Si₃W₅ (I4/mcm) (structure type W₅Si₃, tensile axis ∥ [110], other σij = 0) was studied in r²SCAN (remark: past the first instability in r2SCAN), where its E_strain at tensile strain ε = 12.5% equals 190.3 meV/atom, its E_strain at tensile strain ε = 15% equals 248.5 meV/atom, its E_strain at tensile strain ε = 17.5% equals 306.3 meV/atom and its E_strain at tensile strain ε = 20% equals 361.0 meV/atom.
Si₂Ti (P6₂22) (C40 structure, uniaxial tension along [10-10], all other stress components relaxed) was studied in r²SCAN, where its E_strain at tensile strain ε = 15% equals 201.6 meV/atom.
O₂Ti (P4₂/mnm) (rutile-type, [001] uniaxial tension, all other stress components relaxed) was studied in r²SCAN (remark: past the first instability in r2SCAN), where its E_strain at tensile strain ε = 15% equals 204.3 meV/atom, its E_strain at tensile strain ε = 17.5% equals 263.1 meV/atom, its E_strain at tensile strain ε = 20% equals 325.8 meV/atom, its E_strain at tensile strain ε = 22.5% equals 391.7 meV/atom, its E_strain at tensile strain ε = 25% equals 460.0 meV/atom and its E_strain at tensile strain ε = 27.5% equals 530.1 meV/atom.
Within r²SCAN, AlTi (P4/mmm) (L1_0 structure, uniaxial compression along [110], other stresses relaxed) (remark: past the first instability in r2SCAN) is found to have an energy increase ΔE over the unstrained state at 14% compressive strain of 238.9 meV/atom, an energy increase ΔE over the unstrained state at 16% compressive strain of 327.1 meV/atom, an energy increase ΔE over the unstrained state at 18% compressive strain of 438.1 meV/atom, an energy increase ΔE over the unstrained state at 20% compressive strain of 574.6 meV/atom, an energy increase ΔE over the unstrained state at 22% compressive strain of 741.7 meV/atom and an energy increase ΔE over the unstrained state at 24% compressive strain of 944.4 meV/atom.
NiSi₂ (Fm-3m) (cubic fluorite phase, [100] tensile loading, zero lateral and shear stresses) was studied in r²SCAN (remark: past the first instability in r2SCAN), where its E_strain at tensile strain ε = 40% equals 458.4 meV/atom, its E_strain at tensile strain ε = 42.5% equals 505.1 meV/atom, its E_strain at tensile strain ε = 45% equals 552.9 meV/atom, its E_strain at tensile strain ε = 47.5% equals 601.5 meV/atom, its E_strain at tensile strain ε = 50% equals 651.2 meV/atom and its E_strain at tensile strain ε = 52.5% equals 701.7 meV/atom.
An ordered alloy with tungsten at a site fraction x = 1/16 on the molybdenum sublattice of Mo (Im-3m) (neutral Mo₁₅W supercell, space group Pm-3m, uniaxial tension along [100], transverse stresses relaxed) was studied in r²SCAN, where its E_strain at tensile strain ε = 1% equals 2.1 meV/atom, its E_strain at tensile strain ε = 2.5% equals 12.4 meV/atom, its E_strain at tensile strain ε = 5% equals 46.7 meV/atom, its E_strain at tensile strain ε = 7.5% equals 98.0 meV/atom, its E_strain at tensile strain ε = 10% equals 161.7 meV/atom and its E_strain at tensile strain ε = 12.5% equals 232.5 meV/atom.
Within r²SCAN, Ga2O3 (C2/m) (β-gallia-type structure, axes b < c < a, β = 104°, in compression along [001], other stresses relaxed) is found to have an energy increase ΔE over the unstrained state at 0.8% compressive strain of 0.5 meV/atom, an energy increase ΔE over the unstrained state at 2% compressive strain of 3.2 meV/atom, an energy increase ΔE over the unstrained state at 4% compressive strain of 12.9 meV/atom, an energy increase ΔE over the unstrained state at 6% compressive strain of 29.5 meV/atom, an energy increase ΔE over the unstrained state at 8% compressive strain of 53.3 meV/atom and an energy increase ΔE over the unstrained state at 10% compressive strain of 84.9 meV/atom.
CHf (Fm-3m) (under [110] uniaxial tensile stress) was studied in r²SCAN, where its E_strain at tensile strain ε = 1% equals 1.8 meV/atom, its E_strain at tensile strain ε = 2.5% equals 10.8 meV/atom, its E_strain at tensile strain ε = 5% equals 41.5 meV/atom, its E_strain at tensile strain ε = 7.5% equals 89.5 meV/atom, its E_strain at tensile strain ε = 10% equals 152.1 meV/atom and its E_strain at tensile strain ε = 12.5% equals 227.1 meV/atom.
Within r²SCAN, an ordered alloy with iridium at a site fraction x = 1/16 on the copper sublattice of Cu (Fm-3m) (neutral Im-3m Cu₁₅Ir cell, [110] uniaxial tensile loading, all other stresses relaxed to zero) is found to have an E_strain at tensile strain ε = 8.8% of 25.2 meV/atom and an E_strain at tensile strain ε = 10% of 29.6 meV/atom.
Within r²SCAN, KO₃Ta (Pm-3m) (cubic perovskite structure, stretched along [111] with the remaining stresses relaxed to zero) (remark: run without spin, though a magnetic state lies lower at the highest stress; past the first instability in r2SCAN) is found to have an E_strain at tensile strain ε = 45% of 1512.1 meV/atom, an E_strain at tensile strain ε = 47.5% of 1644.7 meV/atom, an E_strain at tensile strain ε = 50% of 1777.6 meV/atom, an E_strain at tensile strain ε = 52.5% of 1910.1 meV/atom, an E_strain at tensile strain ε = 55% of 2041.4 meV/atom and an E_strain at tensile strain ε = 57.5% of 2170.8 meV/atom.
Within r²SCAN, AlN (F-43m) (under (111)[1-10] shear, all other stress components relaxed) is found to have a deformation energy (1.4% strain in shear) of 0.6 meV/atom, a deformation energy (3.5% strain in shear) of 3.7 meV/atom, a deformation energy (7% strain in shear) of 14.5 meV/atom, a deformation energy (10.5% strain in shear) of 31.7 meV/atom, a deformation energy (14% strain in shear) of 54.3 meV/atom and a deformation energy (17.5% strain in shear) of 81.2 meV/atom.
CoSi₂ (Fm-3m) (fluorite structure, (110)[1-10] shear, other stress components relaxed) was studied in r²SCAN (remark: past the first instability in r2SCAN), where its deformation energy (21% strain in shear) equals 88.7 meV/atom, its deformation energy (24.5% strain in shear) equals 120.6 meV/atom, its deformation energy (28% strain in shear) equals 157.3 meV/atom, its deformation energy (31.5% strain in shear) equals 200.9 meV/atom, its deformation energy (35% strain in shear) equals 252.5 meV/atom and its deformation energy (38.5% strain in shear) equals 311.5 meV/atom.
Within r²SCAN, Hf (P6₃/mmc) (under (0001)[2-1-10] shear, all other stress components relaxed) is found to have a deformation energy (19.2% strain in shear) of 123.3 meV/atom and a deformation energy (21% strain in shear) of 139.5 meV/atom.